{"compound": "Sc–O bond cleavage in Sc(OH)F(H2O)-OSc(OH)2(H2O) (a cluster model of Sc2O3) by HF2⁻ in aqueous solution", "system": "3 further explicit waters, etchant at 1 mol/L, a path on which the metal first binds the new group", "method": "ωB97M-V/C-PCM//B3LYP-D4", "remark": "this method missed its lab check; the change with temperature is unreliable; the metal has fewer neighbors than in many solids, so may react far more easily than its film; the metal may hold too few waters; ωB97M-V's barriers on metals are below measured ones; forms with a further bridge, which can be much lower, were left out", "log10 of the Eyring rate constant per bond (s⁻¹) at 80 °C and 1 M etchant": 3.4}